Calculated properties

| compound | case | method | remark | result |
|---|---|---|---|---|
| one adsorbed Fe atom on an Pd(100) substrate | - | transition-state theory on PBEsol | the same calculation in r2SCAN+rVV10 missed its lab check on barriers; the prefactor is assumed, and may be tenfold off | rate per path of the adatom exchange mechanism with a surface-layer atom at 25 °C 19 s⁻¹; rate per path of the adatom exchange mechanism with a surface-layer atom at 100 °C 3600 s⁻¹; rate per path of the adatom exchange mechanism with a surface-layer atom at 250 °C 1.4e+06 s⁻¹; rate per path of the adatom exchange mechanism with a surface-layer atom at 400 °C 3.9e+07 s⁻¹ |
| amorphous In-Ga-Zn oxide (In:Ga:Zn = 2:1:3) | Zn atom (bonded to 5 O at 1.93 to 2.31 Å), defect-free, quenched sample 3 | LAK on r²SCAN geometries | such values missed their lab check; a learned potential made the glass; the sign means little, as η is near 1 | ⁶⁷Zn quadrupolar coupling constant C_Q 24.5 MHz |
| TiI4 adsorbed on Al-terminated γ-TiAl(110) precovered with 6.6 I per nm² | 1.37 nm² cell | rev-vdW-DF2 | the surface itself rearranges; may include a further rebuilding of the surface | net Bader charge of the adsorbate -0.02 e; work function change upon adsorption, ΔΦ -0.02 eV; highest-frequency harmonic mode of the adsorbate 319 1/cm |
| the aqueous cleavage of the Ge-H bond of GeH3-H by HF2⁻ with NH4⁺ | 3 further explicit waters, etchant at 1 mol/L, its parts already together, direct path with no adduct | PBE0-D3(BJ)/SMD//B3LYP-D4 | this method missed its lab check | Gibbs energy change ΔG for forming the prereaction complex from the separated reactants at 25 °C 28.3 kJ mol⁻¹; free energy change at 25 °C from the separate reactants to the transition state for Ge-F bond making, Ge-H bond breaking and H transfer 121.5 kJ mol⁻¹; G(product complex) − G(separated reactants) at 25 °C 24.9 kJ mol⁻¹ |